Calculated properties

r2SCAN meta-GGA predicts that Pt2Sn5 (space group R-3m) has a resistivity times mean free path along worst axis of 17.2 ×10⁻¹⁶ Ω m².
r2SCAN meta-GGA gives Sr₂Ir₃CuGe₄ (space group #115) a resistivity times mean free path along worst axis of 45.5 ×10⁻¹⁶ Ω m².
r2SCAN meta-GGA predicts that Y₃Mg₃Cu₂Ga (space group #189) has a resistivity times mean free path along worst axis of 31.1 ×10⁻¹⁶ Ω m².
r2SCAN meta-GGA predicts that BaAg₂Au₂ (space group #139) has a resistivity times mean free path along worst axis of 21.0 ×10⁻¹⁶ Ω m².